Simulation summary

At the r²SCAN with independent particles and G0W0's gap, at 589 nm level, AlO₄Sb [Cmm2, No. 35] (gap: G0W0, wavelength: 589, thickness: 500) shows a refractive index at 589 nm, if that lies below the direct gap of 1.86 and a birefringence at 589 nm, if that lies below the direct gap of 0.081.